PBE+D3(BJ) gives BiInSb₂Te₆ [R3m] (at 1 GPa) a change in volume of -2.377 %.

LDA gives Ni2AlSe2 [I4/mmm] (remark: doubtful: it relaxed to a cell whose proportions differ from the given one's by over 8%) an energy of formation of -0.05 eV per atom.

rev-vdW-DF2 gives SnGeTe₂ [Pmn2₁] (at 3 GPa) a lattice constant a of 4.222 Å, a lattice constant b of 11.62 Å, a lattice constant c of 4.476 Å, a density of 6.751 g/cm³, a mean distance to the nearest neighbour of 2.871 Å and a shortest distance from Ge to its first shell of neighbours of 2.763 Å.

revTPSS gives Y₆ScGaN₈ [C2/m] a calculated band gap of 0.24 eV.